Computed values

Task: estimate the r²SCAN+rVV10 result for tetragonal (P4mm) BaTiO₃(001) sandwiched between RuO₂-terminated SrRuO₃(001) electrodes under short-circuit conditions (17 cation planes thick, ending in BaO, cubic perovskite SrRuO3 strained to fit the film, abrupt single-domain model, with La in place of all the outermost cations at its top interface, polarized away from the top interface, at the interface that the polarization points away from) (remark: not checked against measurements).
Answer: areal density of La(film)–Ru(electrode) contacts 25.4 per nm², min. contact length (film La to electrode Ru) 3.39 angstrom, mean interfacial bond length between film La and electrode Ru 3.39 angstrom, areal density of La(film)–Sr(electrode) contacts 6.4 per nm², min. contact length (film La to electrode Sr) 3.96 angstrom and mean interfacial bond length between film La and electrode Sr 3.96 angstrom